[r2SCAN] Sc4Ni2In5 [P2/m]: elastic constant C44 = 49.8 GPa, elastic constant C55 = 35.8 GPa, elastic constant C66 = 57.1 GPa, elastic constant C15 = -9.0 GPa, elastic constant C25 = -1.4 GPa, elastic constant C35 = 5.3 GPa
[r2SCAN] Ho3Pt4 [#148]: elastic constant C11 = 163 GPa, elastic constant C12 = 109 GPa, elastic constant C13 = 101 GPa, elastic constant C33 = 212 GPa, elastic constant C44 = 36.2 GPa, elastic constant C14 = 1.8 GPa
[r²SCAN+rVV10] RhSF [#156]: elastic constant C11 = 195 GPa, elastic constant C12 = 58.1 GPa, elastic constant C13 = 29.0 GPa, elastic constant C33 = 45.2 GPa, elastic constant C44 = 20.6 GPa, elastic constant C14 = -13.2 GPa
[r2SCAN] Cu13Si2 [#2]: elastic constant C11 = 259 GPa, elastic constant C12 = 110 GPa, elastic constant C13 = 128 GPa, elastic constant C22 = 277 GPa, elastic constant C23 = 100 GPa, elastic constant C33 = 259 GPa
[r2SCAN] Au2O2(SO4) [#7]: elastic constant C11 = 116 GPa, elastic constant C12 = 45.9 GPa, elastic constant C13 = 38.8 GPa, elastic constant C22 = 105 GPa, elastic constant C23 = 31.6 GPa, elastic constant C33 = 42.3 GPa
[r²SCAN+rVV10] C14H15NO2 [#2]: elastic constant C11 = 20.6 GPa, elastic constant C12 = 4.8 GPa, elastic constant C13 = 6.5 GPa, elastic constant C22 = 30.5 GPa, elastic constant C23 = 5.9 GPa, elastic constant C33 = 34.0 GPa
[r²SCAN+U] FeSiF6 [#2]: elastic constant C45 = -5.2 GPa, elastic constant C46 = -13.2 GPa, elastic constant C56 = -3.7 GPa
[r²SCAN+rVV10] Y4GaTe3 [#65]: elastic constant C44 = 25.4 GPa, elastic constant C55 = 66.0 GPa, elastic constant C66 = 27.3 GPa